At the RPBE//rev-vdW-DF2 level, the reaction SiH3CH3* → SiH2CH3* + H* on Si-terminated C54-TiSi2(111) precovered with 5.9 I per nm² (1.36 nm² cell) (remark: the layer has a lower arrangement that the search missed; the layer rearranges into a higher form than its reference, and a lower one may exist; it binds differently on the clean surface; the clean surface's value is doubtful) shows a transition-state energy relative to that on the clean surface, both referenced to the gas phase of 1.22 eV. According to optB88-vdW//rev-vdW-DF2, the formation of CH3N(CH2)NH2* and H* from (CH3)2NNH2* on the Ir(111) slab with Cp preadsorbed at a surface density of 1.9 nm⁻² (1.61 nm² surface supercell) (remark: the same calculation in rev-vdW-DF2 missed its lab check on clean surfaces' barriers; the layer has a lower arrangement that the search missed; the clean surface's cell may differ in width) has a transition-state energy relative to that on the clean surface, both referenced to the gas phase of 0.50 eV. According to RPBE//rev-vdW-DF2, the surface reaction H<sub>2</sub>(ad) → 2 H(ad) on Mo(321) with coadsorbed cyclopentadienyl at 2.4 nm⁻² (slab cell with a surface area of 1.67 nm²) (remark: the layer has a lower arrangement that the search missed; the clean surface's cell may differ in width) has a transition-state energy relative to that on the clean surface, both referenced to the gas phase of 0.20 eV. At the rev-vdW-DF2 level, HCOOH* dissociating to HCO* + OH* on Ru(10-15) carrying 1.8 preadsorbed (Cp) per square nanometre (slab cell with a surface area of 1.69 nm²) (remark: this method missed its lab check on clean surfaces' barriers; the clean surface's cell may differ in width) shows a transition-state energy relative to that on the clean surface, both referenced to the gas phase of 0.11 eV. According to optB88-vdW//rev-vdW-DF2, the reaction SiH3N(CH3)2* → SiH2N(CH3)2* + H* on Si-terminated IrSi(011) (axes b < a < c) precovered with 2.5 CH2CHCH2 per nm² (slab cell with a surface area of 1.57 nm²) (remark: the same calculation in rev-vdW-DF2 missed its lab check on clean surfaces' barriers; the layer rearranges into a higher form than its reference, and a lower one may exist; the clean surface's value is doubtful) has a transition-state energy relative to that on the clean surface, both referenced to the gas phase of 1.06 eV. At the optB88-vdW//rev-vdW-DF2 level, the reaction Ta(CH<sub>3</sub>)<sub>3</sub>Cl<sub>2</sub>* → Ta(CH<sub>3</sub>)<sub>3</sub>Cl* + Cl* on Al-terminated Al<sub>3</sub>Ta(110) precovered with 3.6 CH<sub>3</sub>CH(CH<sub>2</sub>)CH<sub>3</sub> per nm² (slab cell with a surface area of 1.4 nm²) (remark: the same calculation in rev-vdW-DF2 missed its lab check on clean surfaces' barriers; the barrier may be too high, as the path starts above the reactants' lowest state; the saddle has no imaginary mode on a rigid slab; the layer rearranges into a higher form than its reference, and a lower one may exist; it binds differently on the clean surface) shows a transition-state energy relative to that on the clean surface, both referenced to the gas phase of 0.74 eV. According to optB88-vdW//rev-vdW-DF2, the reaction AlCl3* → AlCl2* + Cl* on Al/Ni-terminated NiAl(110) precovered with 2.4 dmap per nm² (1.64 nm² cell, dmap: 1-dimethylamino-2-propoxide) (remark: the same calculation in rev-vdW-DF2 missed its lab check on clean surfaces' barriers; the layer has a lower arrangement that the search missed; the saddle has no imaginary mode on a rigid slab; the layer rearranges into a higher form than its reference, and a lower one may exist; the clean surface's cell may differ in width) has a transition-state energy relative to that on the clean surface, both referenced to the gas phase of -0.80 eV. According to r2SCAN+rVV10//rev-vdW-DF2, the reaction Rh(EtCp)(cod)* → Rh(cyclo[C(CHCH3)CHCHCHCH])(cod)* + H* on Rh(111) precovered with 5.7 NH per nm² (1.57 nm² cell, cod: 1,5-cyclooctadiene) (remark: the same calculation in rev-vdW-DF2 missed its lab check on clean surfaces' barriers; the slab's lower magnetic state isn't used; it binds differently on the clean surface) has a transition-state energy relative to that on the clean surface, both referenced to the gas phase of 1.44 eV.